Computed values

formula, symmetry, case, theory, remark, result
silicon dioxide (SiO₂), -, "slab model of the (110) surface, ~12 Å thick, outermost O replaced by Se", LDA, doubtful, density of states within about 0.2 eV of the Fermi level 0.093 states/eV per atom
GaSe, P63/mmc, -, MS2, -, density of states within about 0.2 eV of the Fermi level 0.321 states/eV per atom
SbNbS4, P2/m, "sheet, 3 layers", GGA-PBE, -, density of states within about 0.2 eV of the Fermi level 0.174 states/eV per atom
MnAu4, I4/m, "(110) surface, 9.1 Å film", r²SCAN, -, density of states within about 0.2 eV of the Fermi level 0.289 states/eV per atom; spin polarisation near the Fermi level -8.19 %; largest spin moment on one atom 4.234 μB
NiPtSi₂(100) surface, Pmn2₁, slab thickness = 5.3 Å, GGA-PBEsol, -, density of states within about 0.2 eV of the Fermi level 0.456 states/eV per atom
PbMg(110) surface, P4/mmm, slab thickness = 10.4 Å, GGA-PBEsol, -, density of states within about 0.2 eV of the Fermi level 0.486 states/eV per atom
Al₄CuIr, R3̄m, -, r²SCAN, -, density of states within about 0.2 eV of the Fermi level 0.328 states/eV per atom
L10 TiGa, P4/mmm, -, GGA-PBEsol, -, density of states within about 0.2 eV of the Fermi level 0.698 states/eV per atom; mean Fermi velocity 4.232 10⁵ m/s
δ′-NbN, P63/mmc, "(11-20) surface, 4.5 Å film", GGA-PBE, -, density of states within about 0.2 eV of the Fermi level 0.750 states/eV per atom
magnesia (MgO), -, "slab model of the (110) surface, ~12 Å thick, outermost Mg replaced by Co", GGA-PBEsol, -, density of states within about 0.2 eV of the Fermi level 0.325 states/eV per atom; spin polarisation near the Fermi level -99.97 %; largest spin moment on one atom 2.317 μB
InAs, -, "(001) film, about 14 Å thick, with Bi for the outermost As", GGA-PBEsol, doubtful, density of states within about 0.2 eV of the Fermi level 0.481 states/eV per atom
TiHfSi₄(010) surface, Amm2, slab thickness = 7.2 Å, GGA-PBEsol, -, density of states within about 0.2 eV of the Fermi level 0.661 states/eV per atom
Hf₂S₂SeTe, Pm, "atomically thin sheet, 1-layer", LDA, doubtful, density of states within about 0.2 eV of the Fermi level 0.121 states/eV per atom
hcp Al, P63/mmc, "(0001) surface, 9.4 Å film", GGA-PBE, doubtful, density of states within about 0.2 eV of the Fermi level 0.518 states/eV per atom
VCoSi, Pnma, "(010) surface, 3.6 Å film", r²SCAN, doubtful, density of states within about 0.2 eV of the Fermi level 0.752 states/eV per atom
TaSiC₂(112̄0) surface, R3m, slab thickness = 8.0 Å, r²SCAN, -, density of states within about 0.2 eV of the Fermi level 0.217 states/eV per atom